clean W(110), inhibitor layer of benzoic acid (bound by PhCOOH → C7H5O2* + ½ H2), 1.48 nm² cell, 0.7 molecules per nm² by r²SCAN+rVV10 => θ_vdW 0.30, largest opening diameter 7.3 angstrom, mean top-atom height of the adsorbed molecules above the surface 2.9 angstrom
amorphous SiO2 with 4.1 F per nm², inhibitor layer of aniline (bound by aniline + F* → C6H6N* + HF), 1.45 nm² cell, 0.7 molecules per nm² by r²SCAN+rVV10 (remark: one patch of a glass that a learned potential made; the slab has a lower form; this layer may not form) => θ_vdW 0.16, largest opening diameter 10.3 angstrom, mean top-atom height of the adsorbed molecules above the surface 3.9 angstrom
amorphous Si3N4 with 4.3 NH2 and 4.3 NH per nm², inhibitor layer of imidazole (bound by imidazole → C3H3N2* + H*, opening a bond of the surface), 1.16 nm² cell, 0.9 molecules per nm² by r²SCAN+rVV10 (remark: one patch of a glass that a learned potential made; sensitive to the site; the slab has a lower form; this layer may not form) => θ_vdW 0.22, largest opening diameter 8.6 angstrom, mean top-atom height of the adsorbed molecules above the surface 3.5 angstrom
OH-terminated amorphous Al2O3 (7.2 OH nm⁻²), inhibitor layer of bis(dimethylamino)dimethylsilane (bound by SiMe2(NMe2)2 + H* → SiC4H12N* + C2H7N), 1.11 nm² cell, 0.9 molecules per nm² by r²SCAN+rVV10 (remark: one patch of a glass that a learned potential made; the slab has a lower form) => θ_vdW 0.37, largest opening diameter 7.0 angstrom, mean top-atom height of the adsorbed molecules above the surface 3.7 angstrom
bare TiN(100) surface, inhibitor layer of benzenethiol (bound by PhSH → C6H5S* + ½ H2), 1.78 nm² cell, 0.6 molecules per nm² by r²SCAN+rVV10 => θ_vdW 0.23, largest opening diameter 10.6 angstrom, mean top-atom height of the adsorbed molecules above the surface 3.3 angstrom
clean Cu(111), inhibitor layer of methoxytrimethylsilane (bound by SiMe3(OMe) → SiC4H11O* + ½ H2), 1.48 nm² cell, 0.7 molecules per nm² by r²SCAN+rVV10 (remark: this layer may not form) => θ_vdW 0.24, largest opening diameter 8.0 angstrom, mean top-atom height of the adsorbed molecules above the surface 5.3 angstrom
clean Mo(110), inhibitor layer of benzotriazole (bound by benzotriazole → C6H5N3*), 1.54 nm² cell, 0.7 molecules per nm² by r²SCAN+rVV10 (remark: sensitive to the site) => θ_vdW 0.29, largest opening diameter 7.6 angstrom, mean top-atom height of the adsorbed molecules above the surface 2.9 angstrom
clean Ru(0001), inhibitor layer of 1-octanethiol (bound by OctSH → C8H17S* + ½ H2), 1.57 nm² cell, 0.6 molecules per nm² by r²SCAN+rVV10 => θ_vdW 0.33, largest opening diameter 7.8 angstrom, mean top-atom height of the adsorbed molecules above the surface 4.8 angstrom
amorphous HfO2 bearing 6.7 fluorine atoms per square nanometer, inhibitor layer of butanethiol (bound by BuSH + F* → C4H9S* + HF), 1.19 nm² cell, 0.8 molecules per nm² by r²SCAN+rVV10 (remark: one patch of a glass that a learned potential made; sensitive to the site; the slab has a lower form; this layer may not form) => θ_vdW 0.28, largest opening diameter 7.9 angstrom, mean top-atom height of the adsorbed molecules above the surface 2.8 angstrom
amorphous WO3 with 4.1 OH per nm² (a model of tungsten's native oxide), inhibitor layer of trimethoxy(propyl)silane (bound by Si(nPr)(OMe)3 + H* → SiC5H13O2* + CH4O), 1.46 nm² cell, 0.7 molecules per nm² by r²SCAN+rVV10 (remark: one patch of a glass that a learned potential made) => θ_vdW 0.31, largest opening diameter 7.2 angstrom, mean top-atom height of the adsorbed molecules above the surface 3.9 angstrom